ZrPd3 (P63/mmc) by r²SCAN => ε_2^inter(3 eV) 23, ε_2^inter(5 eV) 10
Pd5SiBi (P4/mmm) by r²SCAN => ε_2^inter(0.5 eV) 68, ε_2^inter(0.75 eV) 50, ε_2^inter(1 eV) 42, ε_2^inter(1.25 eV) 34, ε_2^inter(1.5 eV) 30, ε_2^inter(2 eV) 21
Heusler YPd2Pb (Fm-3m) by r²SCAN => ε_2^inter(0.5 eV) 78, ε_2^inter(0.75 eV) 21, ε_2^inter(1 eV) 12, ε_2^inter(1.25 eV) 28, ε_2^inter(1.5 eV) 24, ε_2^inter(2 eV) 9.7
Ca3Mg2Ga (Cmmm) by r²SCAN => ε_2^inter(0.5 eV) 111, ε_2^inter(0.75 eV) 41, ε_2^inter(1 eV) 16, ε_2^inter(1.25 eV) 12, ε_2^inter(1.5 eV) 14, ε_2^inter(2 eV) 12
ScNbCo (C2/m) by r²SCAN => ε_2^inter(3 eV) 20, ε_2^inter(5 eV) 10
Ba2Bi3Sb2 (C2/m) by r²SCAN+rVV10 => ε_2^inter(3 eV) 11, ε_2^inter(5 eV) 7.0
Ta2MoGa (P4/mmm) by r²SCAN => ε_2^inter(3 eV) 24, ε_2^inter(5 eV) 13
V2WCr (Fm-3m) by r²SCAN => ε_2^inter(3 eV) 24, ε_2^inter(5 eV) 15
Y6Pd5Sn (Cmmm) by r²SCAN => ε_2^inter(0.5 eV) 75, ε_2^inter(0.75 eV) 45, ε_2^inter(1 eV) 27, ε_2^inter(1.25 eV) 16, ε_2^inter(1.5 eV) 11, ε_2^inter(2 eV) 8.8
Hf3RhPd2Al3 (P-62m) by r²SCAN => ε_2^inter(3 eV) 13, ε_2^inter(5 eV) 8.2
Ni2TeSe (Cm) by r²SCAN => ε_2^inter(0.5 eV) 71, ε_2^inter(0.75 eV) 53, ε_2^inter(1 eV) 43, ε_2^inter(1.25 eV) 32, ε_2^inter(1.5 eV) 20, ε_2^inter(2 eV) 10
Ta3InC (Cmcm) by r²SCAN => ε_2^inter(3 eV) 15, ε_2^inter(5 eV) 9.9
Ru9Al3B8 (P-62m) by r²SCAN => ε_2^inter(3 eV) 16, ε_2^inter(5 eV) 12
Sc2Ir4GaSi3 (P-4m2) by r²SCAN => ε_2^inter(0.5 eV) 52, ε_2^inter(0.75 eV) 36, ε_2^inter(1 eV) 33, ε_2^inter(1.25 eV) 23, ε_2^inter(1.5 eV) 23, ε_2^inter(2 eV) 15
La2IrTe (R-3m) by r²SCAN+rVV10 => ε_2^inter(3 eV) 18, ε_2^inter(5 eV) 9.4
YAu6In (C2/m) by r²SCAN => ε_2^inter(3 eV) 7.9, ε_2^inter(5 eV) 5.6